Simulation summary

Within RPBE//rev-vdW-DF2, Co(CO)4* → Co(CO)3* + CO* on the (110) face of CoAl, Al/Co-terminated, with 4.4 H nm⁻² preadsorbed (surface cell area 0.91 nm²) (remark: it may split as it lands) is found to have an activation energy from the adsorbed reactant of 0.04 eV.
Within RPBE//rev-vdW-DF2, the reaction Ti(CH3)2Cp2* → Ti(CH3)2(Cp)* + (Cp)* on Si-terminated C54-TiSi2(111) precovered with 8.8 Si per nm² (surface cell area 1.82 nm²) (remark: a pose with a barely broken bond is lower; an adsorbed state may be short-lived; the search may have missed a lower arrangement of the layer; the reactant is unbound in this method, so this means little) is found to have an activation energy from the adsorbed reactant of 1.52 eV.